Calculated properties

1. Ca1 Li3 P2 [Immm]: r2SCAN shifted to the HSE06 gap refractive index extrapolated to infinite wavelength 2.72, high-frequency dielectric constant 7.38, refractive index at 589 nm 3.17, long-wavelength birefringence 0.236, birefringence at 589 nm 0.394, direct absorption onset at α = 1 μm⁻¹ 2.02 eV
2. Sr2Mn2O5 [Ima2]: r2SCAN+U shifted to the HSE06 gap refractive index extrapolated to infinite wavelength 2.13, high-frequency dielectric constant 4.54, refractive index at 589 nm 2.46, long-wavelength birefringence 0.090, birefringence at 589 nm 0.332, direct absorption onset at α = 1 μm⁻¹ 2.16 eV
3. Fe1 O6 Pb1 Pu1 [P$\bar{3}$1c]: r2SCAN+U shifted to the HSE06 gap refractive index extrapolated to infinite wavelength 2.50, high-frequency dielectric constant 6.23, refractive index at 589 nm 3.04, long-wavelength birefringence 0.137, birefringence at 589 nm 0.190, direct absorption onset at α = 1 μm⁻¹ 2.12 eV
4. C$_{4}$H$_{3}$O$_{2}$N$_{2}$I [P2$_{1}$]: r2SCAN+rVV10 shifted to the HSE06 gap refractive index extrapolated to infinite wavelength 1.85, high-frequency dielectric constant 3.42, refractive index at 589 nm 1.91, long-wavelength birefringence 0.186, birefringence at 589 nm 0.201, Abbe value 20
5. Cu1 H2 O12 Se4 Sr2 [P$\bar{1}$]: r2SCAN shifted to the HSE06 gap refractive index extrapolated to infinite wavelength 1.75, high-frequency dielectric constant 3.07, refractive index at 589 nm 1.78, long-wavelength birefringence 0.138, birefringence at 589 nm 0.154, Abbe value 42
6. As1 Li1 Mo1 O6 [Pna2$_{1}$]: r2SCAN shifted to the HSE06 gap refractive index extrapolated to infinite wavelength 2.02, high-frequency dielectric constant 4.09, refractive index at 589 nm 2.08, long-wavelength birefringence 0.147, birefringence at 589 nm 0.161, Abbe value 26
7. Au2 F7 Na1 [C2/c]: r2SCAN shifted to the HSE06 gap refractive index extrapolated to infinite wavelength 1.64, high-frequency dielectric constant 2.69, refractive index at 589 nm 1.67, long-wavelength birefringence 0.221, birefringence at 589 nm 0.244, Abbe value 33
8. Ac1 I1 Tl1 [R$\bar{3}$m]: r2SCAN+rVV10 shifted to the HSE06 gap refractive index extrapolated to infinite wavelength 3.52, high-frequency dielectric constant 12.4, refractive index at 589 nm 3.45, long-wavelength birefringence 0.477, birefringence at 589 nm 0.243, direct absorption onset at α = 1 μm⁻¹ 1.14 eV